Q: What does DFT-LDA give for Cl3F (Cmc21) (remark: doubtful: it includes the strain energy of another functional's geometry)?
A: The heat of formation is -0.38 eV per atom.

Task: estimate the PET-OMat-S (machine-learned potential) result for FeNi2Ga (P4/mmm).
Answer: heat of formation -0.19 eV per atom

Q: What does PET-OMat-S (machine-learned potential) give for Li8Sn (I4/mmm)?
A: The heat of formation is -0.18 eV per atom.

Task: estimate the r2SCAN meta-GGA result for NiGe2P3 (Cm).
Answer: heat of formation -0.17 eV per atom

Q: What does RPA@PBEsol give for Co2PdNi3 (P2/m) (remark: doubtful: it includes the strain energy of another functional's geometry)?
A: The heat of formation is 0.00 eV per atom.

Task: estimate the DFT (PBEsol) result for Ag7Pt (C2/m).
Answer: heat of formation 0.00 eV per atom

Task: estimate the r2SCAN meta-GGA result for Cr6InSi (Pm-3).
Answer: heat of formation 0.25 eV per atom

Q: What does revTPSS give for Sr2AgPd3Al4 (P-4m2) (remark: doubtful: it includes the strain energy of another functional's geometry)?
A: The heat of formation is -0.53 eV per atom.

Task: estimate the r2SCAN meta-GGA result for Co3Pt (I4/mmm) (remark: doubtful: it includes the strain energy of another functional's geometry).
Answer: heat of formation -0.08 eV per atom

Task: estimate the HSE06 hybrid DFT result for Cu4Sn2SeSTe4 (Cm).
Answer: heat of formation -0.28 eV per atom

Q: What does DFT (PBEsol) give for CdHg2SSe2 (Imm2)?
A: The heat of formation is -0.32 eV per atom.

Q: What does PET-OMat-S (machine-learned potential) give for FeMo (Pm-3m)?
A: The heat of formation is 0.17 eV per atom.